DFT results

Co5InAl4 (space group P4/mmm); PET-OMat-S (machine-learned potential); bulk modulus: 163 GPa
PtV2Te6 (space group C2/m); rVV10; bulk modulus: 38 GPa
monoclinic AgGa2Pd8 (space group C2/m, No. 12); PET-OMAD-S (machine-learned potential); bulk modulus: 166 GPa
tetragonal NbO4Ru (space group P-421m, No. 113); DFT-PBEsol; bulk modulus: 272 GPa
trigonal ordered Ta1.75Nb0.25C (space group P3m1, No. 156); DFT-PBEsol; bulk modulus: 267 GPa
tetragonal Ag4La5Sn (space group P4/mmm, No. 123); PET-OMat-S (machine-learned potential); bulk modulus: 48 GPa
tetragonal FeScSi (space group I4/mmm, No. 139); MACE-MPA-0 (machine-learned potential); bulk modulus: 101 GPa
monoclinic Pb4Se2SnTe3 (space group Cm, No. 8); PET-OMAD-S (machine-learned potential); bulk modulus: 43 GPa
NbSn2S6 (space group C2/m); rVV10; bulk modulus: 37 GPa
orthorhombic BiInPd4Sb2 (space group Imm2, No. 44); DFT (r2SCAN); bulk modulus: 110 GPa
Pu4SbP3 (space group Pm-3m); DFT-PBEsol; bulk modulus: 82 GPa
cubic antiperovskite Ba3OSn; DFT (r2SCAN); bulk modulus: 41 GPa